NbSe2 (space group #8)
functional: PBE+D3(BJ)
unit-cell edge length a: 5.928 Å
cell parameter along the b axis: 3.422 Å
c-axis lattice parameter: 6.502 Å
D_calc: 6.628 g cm⁻³
average nearest-neighbor distance ⟨dNN⟩: 2.593 Å
Se–neighbour distance averaged over the 3 closest atoms: 2.594 Å
expt.: NbSe2 (2H, P63/mmc): density = 6.3 g/cm³

HfZrP2Cl2 (space group #6)
functional: PBE+D3(BJ)
conduction-band effective mass: 1.00 m_0